First-principles data

Calculations on the gas-phase dissociative ionization e⁻ + MoCl2(NCMe)2 → MoCl2(NCMe)⁺ (rearranged) + MeCN + 2 e⁻ (NCMe: acetonitrile) with PBE0-D3(BJ)//ωB97X-D3(BJ) (remark: not checked against measurements) yield a 0 K thermochemical limit for the reaction of 8.16 eV.